First-principles data

Task: estimate the HSE06 hybrid DFT result for SnIn$_{4}$Se$_{8}$ (R3m).
Answer: computed band gap 0.5 eV

Q: What does r2SCAN meta-GGA give for ZnMgLiF$_{6}$ (P4$_{2}$nm)?
A: The computed band gap is 0.0 eV.

Q: What does r2SCAN meta-GGA give for ZrZnInGa (Pmmm)?
A: The computed band gap is 0.0 eV.

Task: estimate the HSE06 hybrid DFT result for ZnNiCrO$_{9}$P$_{2}$ (Pnma).
Answer: computed band gap 2.5 eV

Task: estimate the HSE06 hybrid DFT result for PtNa$_{3}$F$_{7}$ (Cm).
Answer: computed band gap 4.3 eV

Q: What does r2SCAN meta-GGA give for ordered Sc$_{3}$In$_{0.5}$Ga$_{0.5}$ (Pm$\bar{3}$)?
A: The computed band gap is 0.0 eV.

Q: What does r2SCAN meta-GGA give for Ag4Ga3Al (C2/m)?
A: The computed band gap is 0.0 eV.

Task: estimate the HSE06 hybrid DFT result for C$_{4}$H$_{12}$I$_{5}$N (C2/c).
Answer: computed band gap 1.9 eV

Q: What does HSE06 hybrid DFT give for Mo$_{2}$AlCsO$_{8}$ (P$\bar{3}$m1)?
A: The computed band gap is 5.4 eV.

Q: What does HSE06 hybrid DFT give for RbMg(NH)(NH2) (Pnma)?
A: The computed band gap is 3.2 eV.

Q: What does r2SCAN meta-GGA give for Pd$_{2}$AgKF$_{8}$ (P2/m)?
A: The computed band gap is 0.8 eV.

Task: estimate the GW (G₀W₀@r2SCAN) result for Ag$_{2}$SiTe$_{3}$ (Cc).
Answer: computed band gap 1.2 eV

Task: estimate the HSE06 hybrid DFT result for SrSbO$_{2}$I (Cmcm).
Answer: computed band gap 3.6 eV

Q: What does r2SCAN+rVV10 give for CuCs$_{4}$Sb$_{2}$Br$_{12}$ (C2/m)?
A: The computed band gap is 0.0 eV.

Q: What does r2SCAN+rVV10 give for tetragonal Tl2ZnSnSe4 (I-42m, no. 121)?
A: The computed band gap is 0.8 eV.

Task: estimate the r2SCAN meta-GGA result for NiV$_{5}$ (Cmmm).
Answer: computed band gap 0.0 eV

Q: What does HSE06 hybrid DFT give for TiBi$_{2}$K$_{3}$Te$_{6}$ (C2/m)?
A: The computed band gap is 1.6 eV.

Task: estimate the HSE06 hybrid DFT result for TaCa$_{2}$Li$_{3}$S$_{6}$ (C2/m).
Answer: computed band gap 2.2 eV

Task: estimate the HSE06 hybrid DFT result for RuCoCaO$_{6}$ (P312).
Answer: computed band gap 1.1 eV

Task: estimate the HSE06 hybrid DFT result for CrIn$_{2}$Br$_{8}$ (C2/m).
Answer: computed band gap 2.5 eV

Q: What does r2SCAN meta-GGA give for SnHfRu$_{2}$ (P4/mmm)?
A: The computed band gap is 0.0 eV.

Task: estimate the r2SCAN+rVV10 result for MnFeS2 (P-4m2).
Answer: computed band gap 0.2 eV

Task: estimate the HSE06 hybrid DFT result for ZnBaAs$_{2}$O$_{7}$ (P2$_{1}$/c).
Answer: computed band gap 5.1 eV

Q: What does HSE06 hybrid DFT give for TlScCr2O8 (P-3m1)?
A: The computed band gap is 3.7 eV.